crystal  functional  remark  reaction energy (each species adsorbed separately) [eV]
Al(N(CH3)2)Cl* → AlCl* + N(CH3)2* on the Al-terminated γ-TiAl(110) surface  optB88-vdW//rev-vdW-DF2  this method puts whole depositions too far uphill  0.43